Computed values

- wurtzite GaN [P63mc]: PBE elastic Debye temperature 610.8 K; vs experiment: Debye temperature 600 K (298 K)
- ZnSiO3 [C2/m]: PBE elastic Debye temperature 553.7 K
- MgZn₅Se₃Te₃ [No. 156]: PBEsol elastic Debye temperature 231.2 K
- TiSi₄C₅ [No. 119]: GFN1-xTB (tight binding) elastic Debye temperature 791.6 K
- Ti₂N₂O [No. 36]: r2SCAN elastic Debye temperature 436.1 K
- InGaAl₂Sb₄ [No. 6]: PET-OMAD-S (machine-learned potential) elastic Debye temperature 245.5 K
- InAlAsP [No. 25]: PET-OMat-S (machine-learned potential) elastic Debye temperature 327.2 K
- C49 ZrSi₂: PBE elastic Debye temperature 566.7 K; vs experiment: Debye temperature 678 K
- In₃As₂Sb [No. 6]: MACE-MPA-0+D3(BJ) (machine-learned potential) elastic Debye temperature 190.4 K
- Cd4HgSe5 [I-4m2]: PBEsol+D3(BJ) elastic Debye temperature 162.7 K
- Ga₅As₄Sb [No. 8]: GFN1-xTB (tight binding) elastic Debye temperature 265.0 K
- SnSi₅C₄Ge₂ [No. 8]: SevenNet-l3i5 (machine-learned potential) elastic Debye temperature 482.9 K
- SnGeS₂ [No. 8]: PBE elastic Debye temperature 251.9 K
- Ga2Al2Sb3As [Fmm2]: PET-OMat-S (machine-learned potential) elastic Debye temperature 279.0 K
- Zn₂SeTe [No. 156]: PET-OMat-S+D3(BJ) (machine-learned potential) elastic Debye temperature 223.4 K
- WMo [No. 65]: MACE-MPA-0 (machine-learned potential) elastic Debye temperature 399.5 K